Computed values

According to HSE06, the Hf_Al–v_N pair in wurtzite aluminum nitride in P6_3mc, #186 (charge +1, spin 1/2, about Cs symmetry, nucleus: N with 4 Al at 1.87 to 1.90 Å, 3.61 Å from the atom with the most spin, mean of 2 alike) has an isotropic part of the nitrogen-14 hyperfine tensor of 17.1 MHz, a ¹⁴N anisotropic hyperfine constant b (A∥ = a + 2b) of 2.86 MHz, a ¹⁴N nuclear quadrupole coupling constant of -0.14 MHz, an asymmetry parameter of the electric-field-gradient (EFG) tensor of 0.86, a spin-up minus spin-down electron count in the atom's Voronoi cell of 0.060 electrons and a s-orbital spin population in the atom's PAW sphere of 0.006 electrons.